Simulation summary

HCHO* → HCO* + H* on Mo(110) already carrying 1.7 × 10¹⁴ C6H6/cm² (1.75 nm² cell) was studied in r2SCAN+rVV10//rev-vdW-DF2 (remark: the same calculation in rev-vdW-DF2 missed its lab check on clean surfaces' barriers; any barrier to entering the layer is left out), where its energy of the transition state relative to the gas-phase reactant equals -2.27 eV.
the gas-phase protolysis AlH(CH3)Cl + HCl → AlHCl2 + CH4 was studied in ωB97M-V//ωB97X-D3(BJ), where its reaction enthalpy at 298 K equals -152.2 kJ/mol, its Gibbs energy of reaction at 100 °C and 1 bar equals -145.0 kJ/mol, its Gibbs energy of reaction at 200 °C and 1 bar equals -143.2 kJ/mol, its Gibbs energy of reaction at 300 °C and 1 bar equals -141.2 kJ/mol and its Gibbs energy of reaction at 400 °C and 1 bar equals -139.0 kJ/mol.
Substitutional rhenium on the magnesium site in MgO (in its lowest form at each charge) was studied in DFT-HSE06 (remark: not checked against measurements), where its transition level above valence band (+1/0) equals 4.62 eV, its pressure coefficient of the transition level's height above the valence band (+1/0) equals -1 meV/GPa and its pressure coefficient of the transition level's depth below the conduction band (+1/0) equals 66 meV/GPa.
A C atom (in C2H10HfN3; bonded to 3 H and N; one of 2 alike) of the adsorbed product of the step N-Hf(NH2)(NMe2)2* + NH3 → N-Hf(NH2)2(NMe2)* + HNMe2 (earlier: Hf(NMe2)4 binds at N-H and loses NMe2 as HNMe2, then NH3 replaces the grafted group's NMe2 with NH2, releasing HNMe2) on (0001)-oriented β-Si3N4 with surface concentrations of 6.0 × 10¹⁴ NH2/cm² and 6.0 × 10¹⁴ NH/cm² (coverage 0.67 per nm²) was studied in r2SCAN ΔSCF on r2SCAN+rVV10 geometries (remark: not checked against measurements; the product may have lower forms), where its core-level C 1s binding-energy shift (relative to C bonded to 3 H and N in gaseous Hf(NMe2)4, a mean over 8 such atoms) equals -1.78 eV, its initial-state part of the C 1s shift (relative to C bonded to 3 H and N in gaseous Hf(NMe2)4, a mean over 8 such atoms) equals -0.92 eV and its final-state (screening) part of the C 1s shift (relative to C bonded to 3 H and N in gaseous Hf(NMe2)4, a mean over 8 such atoms) equals -0.86 eV.
The reaction (O)2BCl* + H2O → (O)2B(OH)* + HCl (co-reactant's ligand exchange; following O-H* + BCl3 → O-BCl2* + HCl and then O-H* + O-BCl2* → (O)2BCl* + HCl; the grafted B is bonded to two O of the surface) on non-crystalline SiO2 bearing 4.1 surface OH groups per nm² (1.45 nm² cell) was studied in r2SCAN+rVV10 (remark: one patch of a glass that a learned potential made), where its zero-point correction to the activation barrier (from the adsorbed state) equals -0.09 eV, its zero-point correction to the transition-state energy (relative to the separated reactants) equals 0.05 eV, its zero-point correction to the adsorption energy before reaction equals 0.15 eV and its zero-point correction to the reaction energy (from the separated reactants to the separated products) equals 0.00 eV.
Substitutional magnesium on the indium site in cubic In2O3 (on the In site with 6 O neighbours at a mean 2.19 Å, net spin 2 μB at charge +1 and 1 μB at charge 0) was studied in HISS (remark: the same atoms are lower as another defect; such values missed their lab check), where its relaxation energy (charge 0, from the geometry of charge +1) equals 1.50 eV.
the W monomer on Cu(100) with a quarter of the first-layer atoms replaced by Mg was studied in DFT-PBEsol (remark: the same calculation in r2SCAN+rVV10 missed its lab check on metal adatoms; the adatom is metastable, as it's lower once it enters or rearranges the surface; functionals disagree on its spin; the added element's arrangement is assumed), where its adsorption energy from the free atom (negative if bound) equals -3.951 eV.
The band of the bend of SiH bonded to two Ge and Si (4 modes per cell) at the reacting site before the step H* + H* → H2(g) (at the two atoms of one dimer (Si-H and Si-H)) on otherwise clean Si0.25Ge0.75(001)-2×1 (2.5 nm² cell) was studied in DFT-PBEsol (remark: not checked against measurements; rough, from few k-points), where its infrared intensity (per cell, summed over both in-plane directions) equals 1700 km/mol.
Sn on Hf's site next to Ta on Hf's site in monoclinic HfO2 [P21/c] (in its lowest form at each charge) was studied in DFT-r2SCAN (remark: not checked against measurements), where its lowest principal value of the elastic dipole (positive if it expands the crystal) (charge -1, Fermi level at the valence band top) equals 9.6 eV, its middle principal value of the elastic dipole (positive if it expands the crystal) (charge -1, Fermi level at the valence band top) equals 13.5 eV and its highest principal value of the elastic dipole (positive if it expands the crystal) (charge -1, Fermi level at the valence band top) equals 16.2 eV.
An iron interstitial in polar orthorhombic ZrO2 was studied in DD-RSH-CAM, where its distance from the Fe atom to its nearest neighbour, O (charge -1) equals 1.98 Å and its distance from the Fe atom to its nearest neighbour, O (charge -2) equals 2.10 Å.
the aqueous-phase ligand substitution step [Ba(H2O)9]²⁺ + NH3 ⇄ [Ba(NH3)(H2O)8]²⁺ + H2O was studied in ωB97M-V/SMD//B3LYP-D4 with no outer waters (remark: this method missed its lab check; the method's mean absolute error on like measurements is 9.3 log units), where its log10 of the binding constant at 25 °C equals -0.2 and its standard Gibbs energy of reaction at 25 °C equals 1.0 kJ/mol.
Si-O bond breaking by H3PO4(aq) in SiO2 modeled as a Si(OH)2F-OSiH3 cluster (2 further explicit waters, etchant at 1 mol/L, associative path) was studied in r2SCAN-D4/SMD//B3LYP-D4 (remark: this method missed its lab check), where its Gibbs energy of the reactant complex relative to the separated reactants (25 °C) equals 4.9 kJ/mol, its Gibbs energy of the first transition state relative to the separated reactants (Si-O forms, 25 °C) equals 29.2 kJ/mol, its Gibbs energy of the first intermediate relative to the separated reactants (adduct, 25 °C) equals 12.2 kJ/mol, its Gibbs energy of the second transition state relative to the separated reactants (H transfer, 25 °C) equals 44.2 kJ/mol, its Gibbs energy of the second intermediate relative to the separated reactants (adduct, 25 °C) equals 47.9 kJ/mol and its Gibbs energy of the product complex relative to the separated reactants (25 °C) equals 24.8 kJ/mol.
Within r2SCAN+rVV10, monoclinic HfO2, space group P21/c, doped with magnesium (6.25% of cation sites) and containing 3.12% compensating oxygen vacancies (clamped to the polar phase's (111) plane at -2% biaxial strain, in its own lowest orientation, one quasi-random Hf30Mg2O62 cell) (remark: the monoclinic phase is strongly distorted) is found to have an effective coordination number of Mg of 5.2, a mean bond length of Mg of 2.081 Å, an effective coordination number of Hf of 6.4, a mean bond length of Hf of 2.111 Å, an effective coordination number of O of 3.3 and a mean bond length of O of 2.113 Å.
Within DFT-r2SCAN, a Ga atom (neighbours O at 1.93, 1.97, 1.98, 2.02 and 2.19 Å; H at 1.67 Å; nearest metal Ga at 2.81 Å; 1.67 Å from the defect) at interstitial H (charge -1; as H on metal; nearest metals Ga at 1.7 Å, Zn at 1.8 Å, Ga at 2.2 Å, Zn at 3.0 Å and Ga at 3.1 Å) in amorphous gallium zinc oxide with an atomic Ga:Zn ratio of 2:1 (remark: not checked against measurements; a learned potential made the glass; usually not the lowest form at this charge; without the cell's charged background, about 0.2 eV higher per unit of positive charge; with the core hole its sign may differ) is found to have an initial-state Ga 1s binding-energy shift (relative to its element's mean in the defect-free film) of -0.76 eV and an initial-state Ga 1s binding-energy shift (relative to the same atom without the defect) of -0.35 eV.
a bilayer of GaSe-type Ga2SeTe (Te-Ga-Ga-Se from the bottom) on SnSe2 in AbC AccA stacking (sites lettered from the bottom, anions in capitals, strained to a common lattice) was studied in HSE06 on r2SCAN+rVV10 geometries (remark: not checked against measurements), where its valence band maximum relative to the vacuum above (at Γ) equals -5.699 eV, its share of the valence band maximum on layer 1 from the bottom equals 0.00 %, its share of the valence band maximum on layer 2 from the bottom equals 100 %, its conduction band minimum relative to the vacuum above (at M) equals -5.308 eV, its share of the conduction band minimum on layer 1 from the bottom equals 96 % and its share of the conduction band minimum on layer 2 from the bottom equals 4 %.
The reaction H* + H* → H2(g) (recombinative desorption) at neighbouring atoms of two dimers in one row (Ge-H and Si-H) on Ge(001) surface with a 2×1 surface unit cell and H termination (2.56 nm² cell) was studied in r2SCAN+rVV10 (remark: not checked against measurements), where its reaction energy (to the separated products) equals 1.98 eV, its reaction energy (to the adsorbed products, before desorption) equals 1.93 eV and its desorption energy of the gaseous product equals 0.05 eV.